Calculated properties

When the point defect Nb_W in B2 W₀.₅Mo₀.₅ (Pm3̄m, No. 221) (x_Nb = 12.5%) is calculated with DFT-PBEsol, the density of states within about 0.4 eV of the Fermi level is 0.527 states/eV per atom.
When the neutral point defect V_Al (9-fold site) in tetragonal BaAuAl₆ (P4/mmm, No. 123) (32 atoms/cell) is calculated with hybrid DFT (HSE06), the density of states within about 0.4 eV of the Fermi level is 0.243 states/eV per atom.
We ran DFT-PBEsol on ScAg5 (P4/mmm) and found that its density of states within about 0.4 eV of the Fermi level is 0.442 states/eV per atom.
We ran hybrid DFT (HSE06) on tetragonal Rh₂CuAl (P4/mmm, No. 123) and found that its density of states within about 0.4 eV of the Fermi level is 0.590 states/eV per atom.